Calculated properties

Crystal; Functional; Shortest Mg-Mg distance [Å]; Minimum Mg-O distance [Å]; Shortest O-O distance [Å]
Σ3 [1-10] (22-1)/(001) ATGB in rocksalt MgO; DFT (r2SCAN); 2.53; 1.92; 2.80